| formula | space group | method | net magnetic moment μ [μ_B/atom] |
|---|---|---|---|
| ullmannite-type PdSbTe | - | DFT (PBEsol) | 0.00 |
| RbBr2 | #139 | r2SCAN+rVV10 | 0.00 |